| crystal | theory | remark | ΔE$_{rxn}$ (species adsorbed separately) [eV] |
|---|---|---|---|
| the reaction CH3CH(CH3)CH2C(CH3)CH3* → CH3CH(CH3)CHC(CH3)CH3* + H* on Ru(0001) | rev-vdW-DF2 | not checked against measurements | -0.57 |
| MoOCl$_{3}$* + B* → MoOCl$_{2}$* + BCl* on Mo(110) | RPBE//rev-vdW-DF2 | this method puts whole depositions too far uphill | -0.13 |